Compound	Space group	Case	Functional	Mean atomic volume [Å³/atom]
WMoN2	C2/m	-0.5% uniaxial strain along [010]	PBE	10.1
Ru3Rh	Pmm2	-	PBEsol	13.4